Calculated properties

| crystal | symmetry | method | E_form [eV atom⁻¹] |
|---|---|---|---|
| Na3Cu2AuC6 | C2/m | r²SCAN+SOC | 0.19 |